{"compound": "Bi2Se3", "space_group": "Cm, No. 8", "lab value": "Bi2Se3 (R-3m): Young's modulus 70 GPa (film, on c-plane sapphire, approximate, Berkovich nanoindentation)", "method": "GFN1-xTB (tight binding)", "shear modulus (Hill average) [GPa]": 12.36, "Young's modulus (Hill average) [GPa]": 33.75, "Poisson's ratio (Hill average)": 0.365}
{"compound": "Ta4IrRhNi16", "space_group": "P-1, No. 2", "method": "DFT (PBEsol)", "shear modulus (Hill average) [GPa]": 94.52, "Young's modulus (Hill average) [GPa]": 251.3, "highest zone-centre vibration of the computed cell [cm⁻¹]": 271.2, "energy of mixing from Ta2RhNi8 and Ta2IrNi8 in the C2/m structure [meV/atom]": -0.216, "Poisson's ratio (Hill average)": 0.329, "longitudinal speed of sound in a polycrystal [km/s]": 5.463}
{"compound": "Co5GaB2", "space_group": "Immm", "method": "MACE-MPA-0 (machine-learned potential)", "shear modulus (Hill average) [GPa]": 78.31, "Young's modulus (Hill average) [GPa]": 208.9, "Poisson's ratio (Hill average)": 0.334, "longitudinal speed of sound in a polycrystal [km/s]": 6.254, "transverse speed of sound in a polycrystal [km/s]": 3.122, "elastic Debye temperature [K]": 484.5}
{"compound": "GaGeO3", "space_group": "P-31m, No. 162", "method": "MACE-MPA-0 (machine-learned potential)", "shear modulus (Hill average) [GPa]": 59.30, "Young's modulus (Hill average) [GPa]": 154.1, "elastic constant C11 [GPa]": 237.8, "elastic constant C12 [GPa]": 94.68, "elastic constant C13 [GPa]": 69.10, "elastic constant C33 [GPa]": 216.4}
{"compound": "Cd6Zn3HgSe2Te8", "space_group": "Pm, No. 6", "method": "Stillinger-Weber (force field)", "shear modulus (Hill average) [GPa]": 21.23, "Young's modulus (Hill average) [GPa]": 55.53, "highest zone-centre vibration of the computed cell [cm⁻¹]": 267.0, "energy of mixing from Cd3Hg2SeTe4 and Cd3Zn2SeTe4 in the R3m structure [meV/atom]": 0.647, "Poisson's ratio (Hill average)": 0.308, "longitudinal speed of sound in a polycrystal [km/s]": 3.555}
{"compound": "Y5TaNbO12", "space_group": "C2", "method": "MACE-MPA-0 (machine-learned potential)", "shear modulus (Hill average) [GPa]": 60.37, "Young's modulus (Hill average) [GPa]": 159.0, "highest zone-centre vibration of the computed cell [cm⁻¹]": 674.3, "energy of mixing from Y5Nb2O12 and Y5Ta2O12 in the C2/m structure [meV/atom]": -7.057, "Poisson's ratio (Hill average)": 0.317, "longitudinal speed of sound in a polycrystal [km/s]": 6.232}
{"compound": "Li2MgCoN2", "space_group": "R3m, No. 160", "method": "SevenNet-l3i5 (machine-learned potential)", "remark": "not the ground state", "shear modulus (Hill average) [GPa]": 61.78, "Young's modulus (Hill average) [GPa]": 152.6, "elastic constant C11 [GPa]": 179.3, "elastic constant C12 [GPa]": 64.83, "elastic constant C13 [GPa]": 61.39, "elastic constant C33 [GPa]": 138.1}
{"compound": "ZrRhSb", "space_group": "F-43m, No. 216", "method": "r2SCAN meta-GGA", "shear modulus (Hill average) [GPa]": 69.21, "Young's modulus (Hill average) [GPa]": 179.8, "elastic constant C11 [GPa]": 237.2, "elastic constant C12 [GPa]": 104.7, "elastic constant C44 [GPa]": 71.24, "Poisson's ratio (Hill average)": 0.299}